Ge–O bond cleavage in Ge(OH)$_3$-OSiH$_3$, a cluster model of oxidized SiGe, via acidic hydrolysis with H$_3$O⁺ in aqueous solution, 2 further explicit waters, etchant at 1 mol/L, associative path | LC-ωPBE-D3(BJ)/SMD//B3LYP-D4 (remark: this method missed its lab check; the change with temperature is unreliable; probably too high, as the hydronium must stay beside the bond) | log10 of the per-bond transition state theory rate in s⁻¹ at 80 °C in 1 M etchant 2.1 | log10 of the per-bond transition state theory rate in s⁻¹ at 160 °C in 1 M etchant 2.3
H/Si(100)-(2×1) with one H at each end of every dimer, reaction Si-H* + Ga(NMe2)3 → Si-Ga(NMe2)2* + HNMe2 (ligand exchange on a hydrogen-ended surface), 1.18 nm² cell | HSE06-D3(BJ)//r2SCAN+rVV10 (remark: its k-points omit Γ, so the gap may be too wide) | E$_{LUMO}$ of the reacted slab vs. vacuum (any gas-phase product removed) -3.16 eV
Ru$_2$Al$_3$ in I4/mmm, no. 139, Si solute, rich limits set by the pure elements or spontaneous vacancies, ignoring other compounds | optB86b-vdW on r2SCAN geometries (remark: the same calculation in r2SCAN missed its lab check; may not be converged with the cell's size; this route is in doubt) | activation energy for Ru-vacancy-mediated diffusion at equilibrium under Ru-rich conditions, referenced to the most stable site 7.73 eV | activation energy for Ru-vacancy-mediated diffusion at equilibrium under Al-rich conditions, referenced to the most stable site 3.28 eV
indium gallium oxide (amorphous, 1 In per 5 Ga), O atom (bonded to 3 Ga; 2.26 Å from the defect) at interstitial H (charge -1; as a hydroxyl; nearest metals Ga at 2.2 Å, Ga at 2.3 Å, Ga at 2.3 Å, Ga at 2.6 Å and Ga at 2.7 Å) | r2SCAN (remark: not checked against measurements; a learned potential made the glass; metals trap two of the electrons, and in HSE06 such forms are almost never as stable as charge +1; includes a lasting rearrangement of the glass; without the cell's charged background, about 0.2 eV higher per unit of positive charge; with the core hole its sign may differ) | initial-state O 1s core-level shift (CLS) from the mean O binding energy in the defect-free film -0.27 eV | initial-state chemical shift of the O 1s XPS binding energy from the same atom's defect-free value -0.25 eV
bond-breaking step that turns adsorbed AlH$_2$(CH$_3$) into adsorbed AlH(CH$_3$) plus hydrogen adatom on Al/Ru-terminated RuAl(110) | RPBE//rev-vdW-DF2 (remark: this method puts whole depositions too far uphill; a bond is so stretched that an adsorbate may be little more than its pieces) | reaction energy at infinite separation of the adsorbed species 0.05 eV
beta-Si$_3$N$_4$, complex formed by a carbon-for-silicon substitution and a titanium-for-silicon substitution, net spin 1 μB at charge +1 and 0 μB at charge 0, in a metastable form at charge +1 | HSE06 (remark: from an extrapolated curve; such values missed their lab check) | E(q = +1, R$_{eq}$ of q = 0) − E(q = +1, R$_{eq}$ of q = +1) 0.67 eV | dimensionless Huang–Rhys coupling constant S for the defect relaxing in charge state +1 from its charge 0 geometry 10
amorphous Al$_2$O$_3$ layer between (110)-oriented tungsten electrodes with an additional 6.2 oxygen atoms per square nanometre, Al atom (bonded to 4 O at 1.83 to 1.92 Å and 1 W at 3.22 Å; 2.0 Å from the defect's centre; 2.8 Å into the amorphous Al2O3 from the electrode's outer plane) at an O vacancy (1.4 Å outside the electrode's outer plane) in a stack | PBEsol ΔSCF on r2SCAN geometries (remark: atoms' shifts narrowly missed their lab check; one small model of the interface; the stack has a lower, rebuilt form; the oxide's binding energies are probably too high) | Al 2p XPS peak position in binding energy (E$_F$ = 0, calibrated to one measured peak) 74.61 eV
indium gallium oxide (amorphous, 1 In per 2 Ga), O atom (bonded to 3 Ga; 2.48 Å from the defect) at an O vacancy holding one H (charge -1; as H on metal; the missing O was bonded to 3 Ga; nearest metals Ga at 1.9 Å, Ga at 2.2 Å, Ga at 2.5 Å, Ga at 2.5 Å and Ga at 2.9 Å) | r2SCAN (remark: such values missed their lab check; a learned potential made the glass; metals trap two of the electrons, and in HSE06 such forms are almost never as stable as charge +1; includes a lasting rearrangement of the glass) | ¹⁷O quadrupole coupling constant (C_Q) 6.09 MHz | electric field gradient asymmetry parameter 0.34
one cobalt adatom on a 1×1 commensurate copper overlayer two atomic layers thick on Ir(111) | RPBE (remark: the same calculation in r2SCAN+rVV10 missed its lab check on metal adatoms; the added element's arrangement is assumed) | adsorption energy referenced to the isolated gas-phase atom (negative if bound) -2.398 eV
W(110)/m-HfO$_2$(010)/W(110) stack with 5.6 extra O atoms per nm², W atom (bonded to 1 H at 1.86 Å and 10 W at 2.66 to 3.23 Å; bonded to the added H; 2.1 Å into the electrode from the electrode's outer plane) at interstitial H (3.3 Å into the electrode from the electrode's outer plane) in a stack | r2SCAN ΔSCF (remark: atoms' shifts narrowly missed their lab check; one small model of the interface) | W 4f chemical shift relative to the same atom in the absence of the defect 0.11 eV
HF$_2$⁻-induced splitting of Sn(OH)$_3$-OSn(OH)$_3$ (SnO$_2$ model cluster) at its Sn–O bond under aqueous conditions, 3 further explicit waters, etchant at 1 mol/L, a path on which the metal first binds the new group | PBE0-D3(BJ)/SMD//B3LYP-D4 (remark: this method missed its lab check; the change with temperature is unreliable; the metal has fewer neighbors than in many solids, so may react far more easily than its film; the metal may hold too few waters; ωB97M-V's barriers on metals are below measured ones; forms with a further bridge, which can be much lower, were left out) | log10 of the per-bond transition state theory rate in s⁻¹ at 80 °C in 1 M etchant 5.3
amorphous In-Ga-Zn oxide (In:Ga:Zn = 1:2:1), Ga atom (bonded to 5 O; 3.64 Å from the defect) at an O vacancy (charge 0; the missing O was bonded to 1 In and 2 Ga; nearest metals Ga at 1.6 Å, In at 1.9 Å, Ga at 2.4 Å, Zn at 2.8 Å and In at 3.6 Å) | HSE06 on r2SCAN geometries (remark: such values missed their lab check; a learned potential made the glass; the sign means little, as η is near 1) | quadrupole interaction constant C_Q of the ⁷¹Ga nucleus 9.8 MHz
HfO$_2$($\bar{1}$11) (monoclinic, hydroxylated, 2.3 terminal OH nm⁻² + 2.3 bridging OH nm⁻²), C atom (in C8H18HfO2; bonded to O and 3 C; one of 2 alike) of the adsorbed product of the step O-H* + O-Hf(OtBu)3* → (O)2Hf(OtBu)2* + tBuOH (earlier: Hf(OtBu)4 binds at O-H and loses OtBu as tBuOH), coverage 0.76 per nm² | PBEsol ΔSCF on r2SCAN+rVV10 geometries (remark: not checked against measurements; the product may have lower forms) | core-level C 1s binding-energy shift (relative to C bonded to O and 3 C in gaseous Hf(OtBu)4) -0.47 eV
Sn segregated to the coincidence interface between Cu(001) and TiN(001), substituting on the most open Cu site, one solute atom per 0.83 nm², matched at 13:9 surface cells, rotated by 33.7°, TiN strained by 1.5% and 1.5% | r2SCAN (remark: not checked against measurements; an idealized interface, with no sites tried inside the TiN) | segregation energy from substitutional solution in bulk copper (negative when the solute is bound) -0.80 eV
polar Pca2₁ orthorhombic Hf$_{0.5}$Zr$_{0.5}$O$_2$, (101) film at 0% biaxial strain, one quasi-random Hf16Zr16O64 cell, uniform polarization reversal through the tetragonal structure | r2SCAN+rVV10 (remark: not checked against measurements) | polarization switching barrier 63.6 meV per formula unit | ½ΔP on switching, c-axis component 53.9 μC cm⁻² | out-of-plane spontaneous polarization 38.8 μC cm⁻²
cubic Sc$_2$O$_3$, tungsten-for-scandium substitution, on the 8a site with 6 O neighbours at a mean 2.12 Å | r2SCAN with HSE06 band edges (remark: a charge may not be stable) | lowest stable charge state q -2 e
clean AlN(10$\bar{1}$0), ordered monolayer of the phosphonic acid C11H26NO3P (R-PO(OH)2 → RPO3H* + H*, R = 11-aminoundecyl, H* on a surface anion), 4.32 molecules per nm², 2 per cell | r2SCAN+rVV10 on rev-vdW-DF2 geometries (remark: this kind of calculation missed its lab check; such changes were mostly too negative; protons moved, so the layer isn't quite the equation's product; the molecules pull a cation off the surface, and may etch it) | coating-induced work function change Δφ from the vacuum level shift under flat-band conditions -1.61 eV
wurtzite ZnO, gold-for-zinc substitution, net spin 1 μB at charge +2 and 0 μB at charge +1 | DD-r2SCAN (remark: such values missed their lab check) | photon energy of vertical emission on electron capture at charge +2, if radiative 2.14 eV | vertical valence-band-to-defect transition energy, initial charge +2 1.21 eV
polar Pca2₁ orthorhombic ZrO$_2$, (011) film at -1% biaxial strain, uniform polarization reversal with the polar and spacer layers swapping roles | HSE06 on r2SCAN+rVV10 geometries | calculated band gap E$_g$ (at the transition state) 5.8 eV
N vacancy close to the Si$_3$N$_4$/GaN interface for the two polar orientations of GaN, 3.7 Å into the amorphous Si3N4 from interface 2, the N face, (000-1), of GaN against Si3N4, at a site bonded to 3 Si, Fermi level at the VBM of GaN, against N2 molecules | r2SCAN (remark: one site in one model; not checked against measurements) | ΔE$_f$, charge state +1 0.95 eV
C$_2$H$_5$ adsorbed on the Al-terminated Ni$_2$Al$_3$(10$\bar{1}$1) surface | RPBE//rev-vdW-DF2 (remark: the same calculation in rev-vdW-DF2 missed its lab check) | formation energy referenced to gas-phase CH$_4$ and H$_2$ 1.04 eV
MoCp2Cl2 adsorbed on Mo(110) precovered with 9.1 NH per nm², 1.75 nm² cell | optB88-vdW//rev-vdW-DF2 (remark: the same calculation in rev-vdW-DF2 missed its lab check on clean surfaces; the layer rearranges into a higher form than its reference, and a lower one may exist; an adsorbed state may be short-lived; the layer has a lower arrangement that the search missed) | E$_{ad}$ (negative = bound) -1.66 eV
indium zinc oxide (amorphous, 1 In per 2 Zn), Zn atom (neighbours O at 1.95, 1.96, 1.98 and 1.99 Å; nearest metal Zn at 2.81 Å; 2.31 Å from the defect) at interstitial H (charge +1; as a hydroxyl; nearest metals Zn at 2.3 Å, Zn at 2.4 Å, Zn at 2.6 Å, Zn at 2.6 Å and Zn at 2.6 Å) | LAK ΔSCF on r2SCAN geometries (remark: not checked against measurements; a learned potential made the glass; without the cell's charged background, about 0.2 eV higher per unit of positive charge) | zinc 2p core-level binding energy minus its mean value in the film without defects 0.50 eV
Os adatom on Ta(110) | r2SCAN+rVV10 | nearest-neighbor Ta distance at the lowest-energy site 2.43 angstrom | z$_{ad}$ − z$_{top}$(clean) at the lowest-energy site 1.68 angstrom | q$_{Bader}$ at the most stable adsorption site -1.20 e | abs(m$_s$) of the adatom from Hirshfeld partitioning, lowest-energy adsorption site 0.00 μ_B